Calculated properties

W$_{2}$TaB$_{4}$ in Immm / r²SCAN / formation energy: -0.5 eV/atom